DFT results

formula  space group  system  theory  electron affinity χ [eV]  observed
Al₂GaSb₃(112̄0)  #156  t_film = 4.4 Å  HSE06@PBE  3.47  -
GeSiO4  P21212  (010) surface, 7.0 Å film  GGA-PBEsol  4.67  -
rutile-type zirconia(100)  -  t_film = 12.3 Å  GGA-PBE  3.84  ZrO2 (phase not stated): electron affinity = 2.07 eV
AsGa₃P₂(010)  #8  t_film = 17.5 Å  DFT-LDA  4.43  -